{"compound": "Pt2Zn4AlSi", "space_group": "P-6m2", "system": "(11-20) surface, 8.4 Å film", "method": "PET-OMAD-S (machine-learned potential)", "surface energy [J/m²]": 1.32}
{"compound": "Au5 Hf1(100) surface", "space_group": "C2/m", "system": "13.2 Å thick film", "method": "DFT-PBEsol", "surface energy [J/m²]": 1.28}
{"compound": "HfPdGa2", "space_group": "Pnma", "system": "(100) surface, 6.5 Å film", "method": "DFT-PBEsol", "surface energy [J/m²]": 1.79}
{"compound": "Hf1 N4 Nb1 Ta2(11-20) surface", "space_group": "P3m1", "system": "4.5 Å thick film", "method": "DFT (LDA)", "remark": "doubtful: it includes the strain energy of another functional's geometry", "surface energy [J/m²]": 3.05}